Formula, Space group, System, Functional, Remark, Result
gas-phase reaction Fe(cod)(CO)3 → Fe(cod)(CO)2 + CO, -, "cod: 1,5-cyclooctadiene", a collision-limit estimate on ωB97M(2)//PBE0-D3(BJ), not checked against measurements; far from the other functionals, "upper-bound log10 k(p→∞) at 200 °C, with k in s⁻¹ -11.6; upper-bound log10 k(p→∞) at 300 °C, with k in s⁻¹ -6.3; upper-bound log10 k(p→∞) at 400 °C, with k in s⁻¹ -2.6"
CNC(CH2)NC* fragmentation step giving CNCNC* + CH2* on an Ni(111) slab, -, -, optB88-vdW//rev-vdW-DF2, not checked against measurements, reaction energy at infinite separation of the adsorbed species 1.65 eV
SiHCl on Si-terminated Mo5Si3(110), -, -, optB88-vdW//rev-vdW-DF2, the same calculation in rev-vdW-DF2 missed its lab check, formation energy w.r.t. SiH4(g) + HCl(g) + H2(g) -1.78 eV
Hf(NH2)I2* dissociation into HfI2* and NH2* on the Hf/N-terminated HfN(100) surface, -, -, harmonic transition-state theory on optB88-vdW//rev-vdW-DF2, the same calculation in rev-vdW-DF2 missed its lab check on barriers; the program warned about an electronic state, "log10(k_rev/s⁻¹) at 300 °C, per site at unit coverages 9.3"
β-gallium sesquioxide, -, "Sr replacing Ga (Sr_Ga), in its lowest form at each charge", r2SCAN, not checked against measurements, "relaxation volume in charge state -1 with the Fermi level at the valence band maximum 18.1 Å^3; relaxation volume ΔV_rel of the -1 charge state, Fermi energy at the conduction band edge 10.9 Å^3; gradient of formation energy against tensile biaxial strain, (001) plane, charge -1, p-type limit (EF at VBM) -331 meV/%; slope of defect formation energy vs. tensile strain, uniaxial stress along [100], charge -1, Fermi level at the valence band edge -67 meV/%"
*AlH3 → *AlH2 + *H on the Al/Ir-terminated IrAl(110) facet, -, -, rev-vdW-DF2, this method puts whole depositions too far uphill; a bond is so stretched that an adsorbate may be little more than its pieces, reaction energy at infinite separation of the adsorbed species -0.21 eV
clean Ru(0001), -, "Cl atom (bonded to Hf) of intact adsorbed HfCl4, coverage 0.99 per nm²", r2SCAN on r2SCAN+rVV10 geometries, -, ground-state q_Bader(Cl) -0.62 e; atoms-in-molecules (AIM) charge on Cl with the core vacancy present and its charge counted 0.04 e; change in adsorbate Bader electron population from the ground state to the core-hole state (overestimates electron transfer) 0.65
single gas-phase pair of neutral P and Pb atoms, -, "lowest electronic state found, relative to the separate atoms", scalar-relativistic r2SCAN, not checked against measurements, interatomic potential at 0.3 Å 7294.8 eV; interatomic potential at 0.35 Å 4932.2 eV; interatomic potential at 0.4 Å 3444.1 eV; interatomic potential at 0.45 Å 2457.6 eV; interatomic potential at 0.5 Å 1793.1 eV; interatomic potential at 0.6 Å 1018.8 eV
interstitial Ni in amorphous Al2O3, -, mean over cells' lowest sites, PBEsol on r2SCAN geometries, not checked against measurements; a learned potential made the glass; this method may prefer other sites, (+2/+1) double donor level above the valence band 1.37 eV
clean Mo(110), -, "inhibitor layer of HCOOH (bound by HCOOH → CHO2* + ½ H2), 1.54 nm² cell", r2SCAN+rVV10, this method missed its lab check on layers' densities and losses, "differential adsorption reaction energy per molecule, 5.2 → 6.5 molecules/nm² (negative = exothermic) -2.05 eV"
"amorphous multicomponent oxide with In, Ga and Zn cations in a mole ratio of 5:1:3", -, "In atom (bonded to 5 O; 2.82 Å from the defect) at interstitial H (charge -1; as a hydroxyl; nearest metals Zn at 2.6 Å, In at 2.8 Å, In at 2.9 Å, In at 3.1 Å and In at 3.1 Å)", r2SCAN, "such values missed their lab check, which had only other elements; a learned potential made the glass; metals trap two of the electrons, and in HSE06 such forms are almost never as stable as charge +1; includes a lasting rearrangement of the glass", C_Q(¹¹⁵In) -235 MHz; EFG tensor asymmetry 0.37
α-cristobalite SiO2(101) with 4.9 single silanols per nm², -, "band of the C-C stretch of CH3 bonded to C (mixed with the wag of CH2 bonded to C and Si; one mode per cell) at the reacting site after the step O-H* + Si(nPr)Cl3 → O-Si(nPr)Cl2* + HCl, 1.6 nm² cell", PBEsol, not checked against measurements; the product may have lower forms, IR intensity per cell from the dynamic dipole normal to the surface 0.6 km/mol
single gas-phase pair of neutral V and Pd atoms, -, "lowest electronic state found, relative to the separate atoms", scalar-relativistic Hartree-Fock, not checked against measurements, interatomic potential at 2 Å 1.002 eV
gaseous MoO2Br⁺, -, "singlet, cation of: bromodioxomolybdenum", ωB97X-D3(BJ), -, zero-point energy 0.211 eV
"substrate-free brookite-type TiO2 film ((210) orientation, 5 cation layers)", -, "indexed on a 9.2 × 5.4 × 5.1 Å cell, bare", one-shot HSE06 on r2SCAN+rVV10 orbitals and geometries, not checked against measurements; one-shot gaps come out too wide in this compound; the k-mesh can miss a band edge, "mean electron affinity χ of the two faces, referenced to the bulk conduction band minimum 4.00 eV"
cubic wolfram, Im-3m, Li substitutional (Li_W), r2SCAN, the same calculation in PBEsol missed its lab check, "relaxation volume -3.0 Å^3; slope of the defect formation energy versus biaxial strain in the (110) plane (tensile positive) 70 meV/%; strain coefficient of the formation energy for uniaxial stress along [100], tension positive 28 meV/%"